{"formula": "Sb2 Sn2 Zn1", "sg": "I41/amd", "xc": "r²SCAN+rVV10", "crystallographic density D_x [g/cc]": 5.69, "energy relative to the most stable decomposition products [meV/atom]": 13, "cohesive energy per atom [eV atom⁻¹]": 2.89, "electronic DOS g(E_F) [per eV per atom]": 0.03}
{"formula": "B1 C3 K2 N3", "sg": "Fdd2", "xc": "DFT (r2SCAN)", "rigidity modulus [GPa]": 9, "tensile modulus [GPa]": 23}